Calculated properties

Ca3Pt2Al2 (space group Pbcm) / DFT (r2SCAN) / energy of formation: -0.90 eV/atom
Cs2PbCd2Te4 (space group C2/m) / r2SCAN+rVV10 / energy of formation: -0.85 eV/atom